Computed values

- CsRbAg2F6 in P4/mmm, P4/mmm order with 33% unlike pairs: revTPSS (remark: doubtful: it includes the strain energy of another functional's geometry) energy difference ΔE with respect to the I422 ordered configuration -0.391 meV/atom